{"formula": "one W atom on suspended single-layer 1H-MoS2 with a vacancy cluster of one Mo plus three nearest-neighbour S atoms, cut from the top face", "case": "TS for passing through the sheet", "xc": "r2SCAN+rVV10", "atom height above the monolayer mid-plane [angstrom]": -0.02, "Bader charge of W [e]": 1.00, "Hirshfeld magnetic moment of W [Bohr magnetons]": 0.00, "net spin magnetization [Bohr magnetons]": 0, "r_min(W–S) [angstrom]": 2.34, "r_min(W–Mo) [angstrom]": 2.82}
{"formula": "one Ni adatom on free-standing monolayer h-BN with a Stone-Wales defect", "case": "TS for passing through the sheet", "xc": "r2SCAN+rVV10", "remark": "the atom heals the defect", "atom height above the monolayer mid-plane [angstrom]": 1.29, "Bader charge of Ni [e]": 0.25, "Hirshfeld magnetic moment of Ni [Bohr magnetons]": 0.00, "net spin magnetization [Bohr magnetons]": 0, "r_min(Ni–B) [angstrom]": 1.82, "r_min(Ni–N) [angstrom]": 1.87}
{"formula": "lone bismuth atom on a free-standing one-layer 1H-MoS2 membrane with a top-side S vacancy dimer", "case": "TS for passing through the sheet", "xc": "r2SCAN+rVV10", "atom height above the monolayer mid-plane [angstrom]": -1.27, "Bader charge of Bi [e]": 0.73, "Hirshfeld magnetic moment of Bi [Bohr magnetons]": 0.11, "net spin magnetization [Bohr magnetons]": 1, "r_min(Bi–S) [angstrom]": 2.47, "r_min(Bi–Mo) [angstrom]": 2.69}
{"formula": "single Hf atom on free-standing monolayer 1H-WSe2 with a single W vacancy", "case": "adsorbed from above", "xc": "r2SCAN+rVV10", "remark": "this method missed its lab check", "atom height above the monolayer mid-plane [angstrom]": 0.00}
{"formula": "Co adatom on a free-standing 1H-MoSe2 monolayer containing a single top-layer Se vacancy", "case": "adsorbed from above", "xc": "r2SCAN+rVV10", "remark": "this method missed its lab check", "atom height above the monolayer mid-plane [angstrom]": 1.67}
{"formula": "individual Mo atom on a free-standing 1H-TaS2 monolayer in which O occupies one S site of the upper S plane", "case": "in its most strongly bound position", "xc": "rev-vdW-DF2", "atom height above the monolayer mid-plane [angstrom]": -1.75, "Bader charge of Mo [e]": 0.81, "Hirshfeld magnetic moment of Mo [Bohr magnetons]": 0.00, "net spin magnetization [Bohr magnetons]": 0, "r_min(Mo–S) [angstrom]": 2.27, "r_min(Mo–Ta) [angstrom]": 2.44}
{"formula": "lone tin atom on a free-standing one-layer 1H-MoS2 membrane with a top-side S vacancy dimer", "case": "TS for passing through the sheet", "xc": "r2SCAN+rVV10", "atom height above the monolayer mid-plane [angstrom]": -2.16, "Bader charge of Sn [e]": 1.06, "Hirshfeld magnetic moment of Sn [Bohr magnetons]": 0.00, "net spin magnetization [Bohr magnetons]": 0, "r_min(Sn–S) [angstrom]": 2.35, "r_min(Sn–Mo) [angstrom]": 2.68}
{"formula": "one Cu atom on free-standing monolayer 1H-WS2 with one S vacancy in the upper face", "case": "where it lands from above", "xc": "r2SCAN+rVV10", "remark": "this method missed its lab check", "atom height above the monolayer mid-plane [angstrom]": 1.81}
{"formula": "individual Mn atom on a free-standing 1H-WS2 monolayer in which O occupies one S site of the upper S plane", "case": "TS for passing through the sheet", "xc": "r2SCAN+rVV10", "atom height above the monolayer mid-plane [angstrom]": -0.04, "Bader charge of Mn [e]": 0.73, "Hirshfeld magnetic moment of Mn [Bohr magnetons]": 2.27, "net spin magnetization [Bohr magnetons]": 3, "r_min(Mn–O) [angstrom]": 2.13, "r_min(Mn–W) [angstrom]": 2.23}
{"formula": "lone yttrium atom on a free-standing one-layer 1H-MoS2 membrane with a top-side S vacancy dimer", "case": "adsorbed from above", "xc": "r2SCAN+rVV10", "remark": "this method missed its lab check", "atom height above the monolayer mid-plane [angstrom]": 2.30}
{"formula": "one Ti atom on free-standing monolayer 1H-WS2 with a vacancy of one W and three of its S neighbours (cut from the upper face)", "case": "at the transition state for passing through", "xc": "r2SCAN+rVV10", "atom height above the monolayer mid-plane [angstrom]": -0.17, "Bader charge of Ti [e]": 1.47, "Hirshfeld magnetic moment of Ti [Bohr magnetons]": 0.15, "net spin magnetization [Bohr magnetons]": 0, "r_min(Ti–S) [angstrom]": 2.31, "r_min(Ti–W) [angstrom]": 2.93}
{"formula": "Ir adatom on a free-standing 1H-TaS2 monolayer containing a single top-layer S vacancy", "case": "TS for passing through the sheet", "xc": "rev-vdW-DF2", "atom height above the monolayer mid-plane [angstrom]": 0.56, "Bader charge of Ir [e]": -0.28, "Hirshfeld magnetic moment of Ir [Bohr magnetons]": 0.00, "net spin magnetization [Bohr magnetons]": 0, "r_min(Ir–S) [angstrom]": 2.30, "r_min(Ir–Ta) [angstrom]": 2.60}
{"formula": "lone gold atom on a free-standing one-layer 1T-ZrS2 membrane with one missing S atom in the top face", "case": "TS for passing through the sheet", "xc": "r2SCAN+rVV10", "atom height above the monolayer mid-plane [angstrom]": -0.18, "Bader charge of Au [e]": -0.69, "r_min(Au–Zr) [angstrom]": 2.56, "r_min(Au–S) [angstrom]": 2.61, "energy cost of deforming the sheet [eV]": 1.33}
{"formula": "single Na atom on free-standing monolayer 1H-WSe2 with a single W vacancy", "case": "adsorbed from above", "xc": "r2SCAN+rVV10", "remark": "this method missed its lab check", "atom height above the monolayer mid-plane [angstrom]": 3.57}
{"formula": "one Co atom on free-standing monolayer 1H-WS2 with a vacancy of one W and three of its S neighbours (cut from the upper face)", "case": "at the transition state for passing through", "xc": "r2SCAN+rVV10", "atom height above the monolayer mid-plane [angstrom]": -0.40, "Bader charge of Co [e]": 0.46, "Hirshfeld magnetic moment of Co [Bohr magnetons]": 1.57, "net spin magnetization [Bohr magnetons]": 3, "r_min(Co–S) [angstrom]": 2.19, "r_min(Co–W) [angstrom]": 2.90}
{"formula": "Zn adatom on a free-standing 1H-NbS2 monolayer containing a single top-layer S vacancy", "case": "TS for passing through the sheet", "xc": "rev-vdW-DF2", "atom height above the monolayer mid-plane [angstrom]": -1.70, "Bader charge of Zn [e]": 0.73, "Hirshfeld magnetic moment of Zn [Bohr magnetons]": 0.00, "net spin magnetization [Bohr magnetons]": 0, "r_min(Zn–S) [angstrom]": 2.26, "r_min(Zn–Nb) [angstrom]": 2.91}
{"formula": "lone potassium atom on a free-standing one-layer 1T-HfSe2 membrane with one missing Se atom in the top face", "case": "adatom binding site reached from the lower side", "xc": "r2SCAN+rVV10", "remark": "this method missed its lab check", "atom height above the monolayer mid-plane [angstrom]": -3.81}
{"formula": "lone gallium atom on a free-standing one-layer 1T-SnS2 membrane with one missing S atom in the top face", "case": "in its most strongly bound position", "xc": "r2SCAN+rVV10", "atom height above the monolayer mid-plane [angstrom]": -0.83, "Bader charge of Ga [e]": 1.30, "Hirshfeld magnetic moment of Ga [Bohr magnetons]": 0.01, "net spin magnetization [Bohr magnetons]": 1, "r_min(Ga–S) [angstrom]": 2.27}
{"formula": "lone titanium atom on a free-standing one-layer 1T-ZrS2 membrane with one missing S atom in the top face", "case": "adatom binding site reached from the lower side", "xc": "r2SCAN+rVV10", "remark": "this method missed its lab check", "atom height above the monolayer mid-plane [angstrom]": -2.03}
{"formula": "lone nickel atom on a free-standing one-layer 1T-HfSe2 membrane with one missing Se atom in the top face", "case": "adatom binding site reached from the lower side", "xc": "r2SCAN+rVV10", "remark": "this method missed its lab check", "atom height above the monolayer mid-plane [angstrom]": -1.09}
{"formula": "single Si atom on freestanding 1L h-BN with one V_N defect", "case": "at the permeation transition state, relaxed defect with two inequivalent sides, one labeled upper", "xc": "r2SCAN+rVV10", "height above the sheet's mid-plane [Å]": 0.11, "Bader charge on Si [e]": 2.07, "magnetic moment in the PAW sphere of Si [μB]": 0.21, "distance from the guest Si to the nearest B atom in the sheet [angstrom]": 1.79, "largest shift in position of a sheet atom [angstrom]": 0.93, "substrate deformation energy [eV]": 4.11}
{"formula": "one Nb atom on free-standing monolayer 1T-PtSe2 with one Se vacancy in the upper face", "case": "where it lands from below", "xc": "r2SCAN+rVV10", "remark": "this method missed its lab check", "atom height above the monolayer mid-plane [angstrom]": -2.25}
{"formula": "individual Mo atom on a free-standing 1H-MoTe2 monolayer in which O occupies one Te site of the upper Te plane", "case": "TS for passing through the sheet", "xc": "r2SCAN+rVV10", "atom height above the monolayer mid-plane [angstrom]": -2.45, "Bader charge of Mo [e]": 0.50, "Hirshfeld magnetic moment of Mo [Bohr magnetons]": 2.88, "net spin magnetization [Bohr magnetons]": 4, "r_min(Mo–Te) [angstrom]": 2.53, "nearest-neighbor Mo-Mo distance [angstrom]": 2.89}
{"formula": "individual Bi atom on a free-standing 1H-TaS2 monolayer in which O occupies one S site of the upper S plane", "case": "TS for passing through the sheet", "xc": "rev-vdW-DF2", "atom height above the monolayer mid-plane [angstrom]": -1.22, "Bader charge of Bi [e]": 0.90, "Hirshfeld magnetic moment of Bi [Bohr magnetons]": 0.00, "net spin magnetization [Bohr magnetons]": 0, "r_min(Bi–S) [angstrom]": 2.50, "r_min(Bi–Ta) [angstrom]": 2.94}
{"formula": "Sb adatom on a free-standing 1H-MoSe2 monolayer containing a single top-layer Se vacancy", "case": "adsorbed from above", "xc": "r2SCAN+rVV10", "remark": "this method missed its lab check", "atom height above the monolayer mid-plane [angstrom]": 2.01}
{"formula": "lone copper atom on a free-standing one-layer 1T-HfSe2 membrane with one missing Se atom in the top face", "case": "adatom binding site reached from the lower side", "xc": "r2SCAN+rVV10", "remark": "this method missed its lab check", "atom height above the monolayer mid-plane [angstrom]": -0.97}
{"formula": "one Mn atom on suspended single-layer 1H-WSe2 with a vacancy cluster of one W plus three nearest-neighbour Se atoms, cut from the top face", "case": "adsorbed from above", "xc": "r2SCAN+rVV10", "remark": "this method missed its lab check", "atom height above the monolayer mid-plane [angstrom]": 0.00}
{"formula": "lone aluminum atom on a free-standing one-layer 1T-TiS2 membrane with one missing S atom in the top face", "case": "adsorbed from above", "xc": "r2SCAN+rVV10", "remark": "this method missed its lab check", "atom height above the monolayer mid-plane [angstrom]": 1.57}
{"formula": "Sr single atom + 21.8° 5/7 tilt GB (B-B bonds) in free-standing h-BN monolayer", "case": "adatom binding site reached from the lower side", "xc": "r2SCAN+rVV10", "remark": "this method missed its lab check", "atom height above the monolayer mid-plane [angstrom]": -2.27}
{"formula": "Ru adatom on a free-standing 1H-NbS2 monolayer containing a single top-layer S vacancy", "case": "TS for passing through the sheet", "xc": "rev-vdW-DF2", "atom height above the monolayer mid-plane [angstrom]": 0.69, "Bader charge of Ru [e]": 0.24, "Hirshfeld magnetic moment of Ru [Bohr magnetons]": 0.58, "net spin magnetization [Bohr magnetons]": 0.87, "r_min(Ru–S) [angstrom]": 2.34, "r_min(Ru–Nb) [angstrom]": 2.62}
{"formula": "isolated Fe atom on defective free-standing ML GaS (one V_S, upper face)", "case": "adatom binding site reached from the lower side", "xc": "r2SCAN+rVV10", "remark": "this method missed its lab check", "atom height above the monolayer mid-plane [angstrom]": -3.27}
{"formula": "lone iridium atom on a free-standing one-layer 1T-PtS2 membrane with one missing S atom in the top face", "case": "adatom binding site reached from the lower side", "xc": "r2SCAN+rVV10", "remark": "this method missed its lab check", "atom height above the monolayer mid-plane [angstrom]": -2.10}